zinc-blende InP [F-43m], Be on In's site next to O on P's site, charge 0, C3v symmetry by RPBE at r²SCAN's lattice → mean bond length d_Be–P from the defect Be to its 3 nearest P atoms (64-atom host supercell, 1×1×1 k-mesh) 2.146 Å, mean bond length d_O–In from the defect O to its 3 nearest In atoms (64-atom host supercell, 1×1×1 k-mesh) 2.210 Å